clean rhodium (111) surface, reaction BH3 → BH2* + H* (dissociative adsorption), 0.99 nm² cell | r²SCAN+rVV10 (remark: other bonds change too; r2SCAN+rVV10's magnetism here may be an artefact; the saddle covers only a later part of the step) | Bader partial charge of the reacting boron atom at the transition state: 0.98 e | Bader partial charge of the reacting hydrogen atom at the transition state: -0.06 e